r2SCAN+rVV10 predicts that the (10-10) surface of Al3BC3 in P6_3/mmc (against: water) (remark: the crystal distorts in a learned potential) has a semilocal ionisation energy of 4.85 eV and a semilocal electron affinity of 2.72 eV.

r2SCAN predicts that ZrZnAs2 in Pmmn has a shear modulus of 53 GPa and a Young's modulus of 137 GPa.

r2SCAN gives the (121) surface of Pd4Mg in I4/m a work function of 4.79 eV.

HSE06 (on a learned potential's structures, which DFT didn't relax again where its forces were small, with any size correction from that potential's own relaxations, and in HSE06's lattice) predicts that Ni2SiO4 in Pnma has a migration barrier for interstitial Cu along the easiest path, by HSE06 of 0.96 eV.

r2SCAN gives Be12Cd3PoTe14 in Imm2 a bulk modulus of 54 GPa.

r2SCAN+rVV10 predicts that Hf4C3Sb2 in P-3m1 has a density of 10.68 g/cm³, an energy above competing phases of 6 meV/atom, a cohesive energy of 7.07 eV/atom and a states at Fermi level of 0.15 per eV per atom.

r2SCAN gives Mo7TaGe16 in I4/mmm a formation energy of -0.10 eV/atom.

r2SCAN gives the (21-30) surface of InPt in P6_3/mmc a work function of 4.33 eV.

r2SCAN predicts that NaSbO2 in C2/c has a formation energy of -1.61 eV/atom.

r2SCAN gives Pb8Mo7O28(AsO4) in P-4 a volume of 14.7 Å³/atom.

r2SCAN predicts that Tl2NbV5O16 in P21/m (remark: with most of the surface rearranged) has an elongation of the equilibrium shape of 1.03.

r2SCAN+rVV10 predicts that AsS3 in I213 has a hole mass in the lightest direction of 2.92 mₑ, a hole mass in the heaviest direction of 2.92 mₑ, a distance from the holes' edge to the other spin's of 0.00 eV and a holes' distance to the next band at their edge of 0.02 eV.

r2SCANh predicts that GaLaTe2 in P2_1/m has a formation energy of -1.30 eV/atom.

PBE0 predicts that Al7Lu7PbCaO24 in P1 has a calculated band gap of 5.92 eV.

r2SCANh gives Cu23BiAgAs7S32 in P-42m a volume of 18.5 Å³/atom.

r2SCAN+rVV10 gives the (10-1) surface of Sr14K2Ge3Te9 in P2 a surface energy of 0.63 J/m2.

r2SCAN gives Au5Na in P6/mmm a density of 13.62 g/cm³, an energy above competing phases of -13 meV/atom, a cohesive energy of 3.24 eV/atom and a states at Fermi level of 0.22 per eV per atom.

HSE06 gives GeAs2Te4 in Pmn2_1 (remark: without spin-orbit coupling) a calculated band gap of 0.13 eV.

the study of doping limits (r2SCAN+rVV10, against HSE06's band edges) gives In2BaTe4 in Cccm a p-type doping limit above the valence-band top of 0.32 eV and a n-type doping limit below the conduction-band bottom of -0.40 eV.

r2SCAN gives the (110) surface of Al3Ac in Cmcm a work function of 2.81 eV.

PBEsol against the same mixture relaxed again gives Mo5OsSi12 in C2/m (compare: mixture) an energy in PBEsol above the mixture of its competing phases of 52 meV per atom.

r2SCAN predicts that zinc pyroarsenate in Fdd2 has a magnetic moment of 0.00 μB/atom.

r2SCANh predicts that Al7Mg16Cu7Tl2Se32 in P-42m (anion: Se) has an energy of hydrolysis to H2Se of -1.09 eV per H₂O.

r2SCAN+rVV10 gives In4Ni3Rb in R-3m a bulk modulus of 40 GPa.